{"compound": "GaAl2Sb3", "space_group": "I-4m2", "method": "HSE06@PBE", "calculated band gap [eV]": 1.3}
{"compound": "antifluorite K2Se", "space_group": "Fm-3m", "system": "at 2 GPa", "method": "HSE06", "calculated band gap [eV]": 3.2}